First-principles data

hexagonal BPrPt<sub>4</sub> (No. 191) was studied in DFT-r2SCAN, where its lightness (L*) equals 82, its CIELAB a* equals -1, its colour coordinate b* equals 4 and its chroma C* equals 4.